{"compound": "zinc at the Σ13 (320)[001] symmetric tilt boundary of face-centered cubic Cu", "system": "area per solute atom of 0.69 nm²", "method": "DFT-r2SCAN", "remark": "this method missed its lab check", "segregation energy from a substitutional site in bulk Cu (negative if bound) (most stable site) [eV]": -0.18}